Calculated properties

6-cation-layer unsupported (001) slab of anatase TiO₂ (space group I41/amd), clean film held at +2% biaxial lattice strain by r2SCAN on r2SCAN+rVV10 geometries (remark: not checked against measurements) -> surface energy γ (mean of both faces, relative to the equally strained crystal) 1.22 J m⁻², absolute vacuum-level difference between the two surfaces 0.00 eV
polar o-phase (Pca21) ZrO₂ (011) film with 4 layers of metal ions and vacuum on both sides, c-axis polarization, per 38 Å² cell: 1 extra OH⁻ on the positive side, 1 extra H⁺ on the negative side by HSE06 on r2SCAN+rVV10 geometries (remark: not checked against measurements) -> surface energy γ (mean of both faces, relative to the crystal and free H2O at 0 K) 0.94 J m⁻², energy with respect to the bulk monoclinic (P21/c) phase and isolated H₂O at 0 K 619.2 meV per cation, relative energy of the parent bulk polymorph, referenced to bulk monoclinic P21/c 62.7 meV per cation